Calculated properties

Crystal, Case, Theory, Remark, "Minimum segregation energy over all sites, relative to a substitutional site in bulk Ir (negative if bound) [eV]"
Ru at the Σ3 (111)[1-10] symmetric tilt grain boundary in fcc Ir, one solute atom per 0.77 nm², RPBE, the same calculation in r2SCAN missed its lab check, -0.03